{"formula": "α-alumina", "sg": "R-3c, No. 167", "case": "complex of a vacancy on the O sublattice and a vacancy on the O sublattice, overall spin moment 0 μB when the defect charge is +2, 1 μB when it is +1", "xc": "HSE06", "remark": "such values missed their lab check", "reorganization energy in charge state +2, from the optimized geometry of charge state +1 [eV]": 1.13, "S (q = +2, from the q = +1 geometry)": 17, "effective phonon energy at charge +2, +2/+1 configuration coordinate [meV]": 55, "reorganization energy in charge state +1, from the optimized geometry of charge state +2 [eV]": 1.13, "S (q = +1, from the q = +2 geometry)": 17, "effective phonon energy at charge +1, +2/+1 configuration coordinate [meV]": 54}
{"formula": "non-crystalline Ga-Zn oxide of metal composition Ga:Zn = 5:1", "case": "Ga atom (neighbours O at 1.85, 1.85, 1.86 and 1.87 Å; nearest metal Ga at 3.06 Å; 4.67 Å from the defect) at an O vacancy with one H 2.3 Å away (charge 0; as H on metal; the missing O was bonded to 3 Ga; the metals nearest to the vacant site are Ga at 1.8 Å, Ga at 2.0 Å, Ga at 2.2 Å, Ga at 3.1 Å and Zn at 3.4 Å)", "xc": "HSE06 on r²SCAN geometries", "remark": "a learned potential made the glass; this form is never the stable one in HSE06", "N_s↑ − N_s↓ in the atom's PAW sphere [electrons]": 0.003, "p-orbital spin population in the atom's PAW sphere [electrons]": 0.002, "d-orbital spin population in the atom's PAW sphere [electrons]": 0.001}
{"formula": "amorphous SiOₓ with x = 1.75 (modelled as Si40O70)", "case": "reaction Si-Si + HCl → Si-Cl + H-Si of one molecule with one Si-Si bond, at one 2.38 Å bond picked as typical, with the attacked Si bonded to 3 O and 1 Si, and the leaving Si to 3 O and 1 Si at angles of 107°, 108° and 118° to the bond", "xc": "rev-vdW-DF2 on r²SCAN+rVV10 geometries", "remark": "not checked against measurements; the glass is a bond-switching model", "ΔE(free molecule + empty glass → pre-reaction complex) [eV]": 0.00}
{"formula": "hafnium diboride", "sg": "P6/mmm, No. 191", "case": "Na replacing Hf", "xc": "PBEsol on r²SCAN geometries", "remark": "not checked against measurements; may not be converged with the cell's size", "solution energy of Na relative to bulk Na and bulk Hf [eV]": 4.31}
{"formula": "amorphous In-Zn oxide (In:Zn = 1:5)", "case": "In atom (bonded to 5 O at 2.09 to 2.25 Å), defect-free, quenched sample 3", "xc": "LAK on r²SCAN geometries", "remark": "such values missed their lab check, which had only other elements; a learned potential made the glass; the sign means little, as η is near 1", "¹¹⁵In C_Q [MHz]": 243}
{"formula": "amorphous In-Ga-Zn-O (In:Ga:Zn = 4:2:3)", "case": "O atom (bonded to 2 In and 1 Zn; 3.75 Å from the defect) at an O vacancy with one H 3.4 Å away (charge -1; as H on metal; the missing O was bonded to 1 In, 1 Ga and 2 Zn; the metals nearest to the vacant site are In at 1.4 Å, In at 2.1 Å, In at 2.1 Å, Zn at 3.0 Å and Ga at 3.4 Å)", "xc": "r2SCAN", "remark": "not checked against measurements; a learned potential made the glass; metals trap two of the electrons, and in HSE06 such forms are almost never as stable as charge +1; without the cell's charged background, about 0.2 eV higher per unit of positive charge; with the core hole its sign may differ", "O 1s binding energy shift without final-state effects, relative to the O average in the defect-free film [eV]": -1.08, "O 1s binding energy shift in the initial-state approximation, relative to the same atom without the defect [eV]": -0.12}
{"formula": "a shorted capacitor of wurtzite AlN (0001) between Ti-ended TiN(111) electrodes", "case": "8 cation planes thick, rock-salt TiN strained to fit the film, abrupt single-domain model, with 1/3 N removed for each outermost cation at its top interface, polarized away from the top interface", "xc": "r²SCAN+rVV10", "remark": "the same calculation in HSE06 missed its lab check", "electron barrier height for polarization directed away from the interface [eV]": 1.21, "electron barrier Φ_e at the interface with positive bound polarization charge [eV]": 2.48, "φ_Bp at the interface where P points from the electrode into the film [eV]": 3.76, "hole SBH at the interface on the head side of the polarization vector [eV]": 2.48}
{"formula": "surface reaction CH3OH(ads) → CH2OH(ads) + H(ads) on Cp-covered Mo(321) (2.4 Cp nm⁻²)", "case": "surface cell area 1.67 nm²", "xc": "rev-vdW-DF2", "remark": "not checked against measurements; the layer has a lower arrangement that the search missed", "ΔE_rxn (species adsorbed separately) [eV]": -0.34}
{"formula": "the aqueous cleavage of the Ge-Ge bond of Ge(GeH3)(OH)F-GeH3 (a cluster model of germanium) by HF2⁻", "case": "3 further explicit waters, etchant at 1 mol/L, associative path", "xc": "LC-ωPBE-D3(BJ)/SMD//B3LYP-D4", "remark": "this method missed its lab check; the change with temperature is unreliable; ωB97M-V's barriers for Ge and SiGe are far above those from measured etch rates", "log10(k_Eyring/s⁻¹) per bond at 80 °C with 1 mol/L etchant": -10.3}
{"formula": "HI* → H* + I* on Cl-precovered Rh(111) (7.0 Cl/nm²)", "case": "surface cell area 1.01 nm²", "xc": "harmonic transition-state theory on rev-vdW-DF2", "remark": "this method missed its lab check on clean surfaces' barriers; an adsorbed state may be short-lived", "base-10 logarithm of the forward reaction rate constant in s⁻¹ at 200 °C": 11.3, "base-10 logarithm of the forward reaction rate constant in s⁻¹ at 300 °C": 11.6, "base-10 logarithm of the forward reaction rate constant in s⁻¹ at 400 °C": 11.9}
{"formula": "a shorted capacitor of wurtzite Al0.67Sc0.33N (0001) between Nb(111) electrodes", "case": "8 cation planes thick, ordered alloy with zigzag chains of the rarer cation, bcc Nb strained to fit the film, abrupt single-domain model, planes counted from the interface that the polarization points away from", "xc": "r²SCAN+rVV10", "remark": "not checked against measurements; the electrode is strained by up to 5.3%", "polar cation–anion offset (out of plane, cation plane no. 7) [Å]": 0.50, "polar cation–anion offset (out of plane, cation plane no. 8) [Å]": 0.52}
{"formula": "non-crystalline In-Zn oxide of metal composition In:Zn = 1:1", "case": "O atom (bonded to 2 In and 2 Zn; 2.60 Å from the defect) at an O vacancy (charge +2; the missing O was bonded to 3 In and 1 Zn; nearest metals Zn at 1.8 Å, In at 2.5 Å, In at 2.7 Å, In at 2.7 Å and Zn at 3.0 Å)", "xc": "r2SCAN", "remark": "such values missed their lab check; a learned potential made the glass; includes a lasting rearrangement of the glass", "¹⁷O QCC (C_Q) [MHz]": -1.67, "η_Q": 0.49}